First-principles data

r²SCAN-D4//ωB97X-D3(BJ) predicts that the gas-phase ion-pair formation e⁻ + InMe2Br → InMe2⁺ + Br⁻ + e⁻ (remark: not checked against measurements) has a thermochemical reaction threshold ΔE(0 K) of 6.37 eV. r²SCAN-D4//ωB97X-D3(BJ) gives the electron-induced heterolytic cleavage ZnH(SiH₃) → Zn(SiH₃)⁺ + H⁻ in the gas phase (remark: not checked against measurements) a thermochemical reaction threshold ΔE(0 K) of 9.52 eV. CCSD(T)//ωB97X-D3(BJ) predicts that the gas-phase dissociative ionization e⁻ + Si(O)H(OH) → SiH(OH) + O⁺ + 2 e⁻ (remark: not checked against measurements) has a thermochemical reaction threshold ΔE(0 K) of 19.77 eV. CCSD(T)//ωB97X-D3(BJ) predicts that the gas-phase electron-impact dissociative ionization CHF₂ + e⁻ → F⁺ + CHF + 2e⁻ (remark: not checked against measurements) has a thermochemical reaction threshold ΔE(0 K) of 22.08 eV. PBE0-D3(BJ)//ωB97X-D3(BJ) predicts that the gas-phase dissociative electron attachment e⁻ + P(OMe)2 → P(OMe) + OCH3⁻ (remark: not checked against measurements) has a thermochemical reaction threshold ΔE(0 K) of 2.05 eV. ωB97M-V//ωB97X-D3(BJ) predicts that the dissociative attachment process e + SiBr₃I → Br⁻ + SiBr₂I in the gas phase (remark: not checked against measurements) has a thermochemical reaction threshold ΔE(0 K) of 0.46 eV. r²SCAN-D4//ωB97X-D3(BJ) predicts that the gas-phase DEA channel CF₃COOH + e⁻ → CF₃CO + OH⁻ (parent molecule: trifluoroacetic acid) (remark: not checked against measurements) has a thermochemical reaction threshold ΔE(0 K) of 2.95 eV. r²SCAN-D4//ωB97X-D3(BJ) predicts that the gas-phase dissociative ionization e⁻ + SnMe3(SMe) → SnMe2(SMe)⁺ + CH3 + 2 e⁻ (remark: not checked against measurements) has a thermochemical reaction threshold ΔE(0 K) of 8.95 eV.